Computed values

Formula & Space group & Theory & Total magnetic moment per atom [μB/atom] \\
\hline
Ga$_2$Ge & C2 & r²SCAN & 0.0 \\
Zn$_3$Mn$_5$O$_8$ & I$\bar{4}$3m & r2SCAN+U & 0.0 \\
Ti$_3$O$_5$ & Cmcm & r²SCAN & 0.2 \\
CuPd2F6 & Pbca & r²SCAN & 0.0 \\
Zn$_2$AlO$_2$(AsO$_4$) & Pbcm & r2SCAN+rVV10 & 0.0 \\
BiVO$_4$ & P6$_2$22 & r²SCAN & 0.0 \\
NiCoO$_3$ & R3c & r2SCAN+U+rVV10 & 0.2 \\
SrCaSc$_2$O$_5$ & P2$_1$/m & r²SCAN & 0.0 \\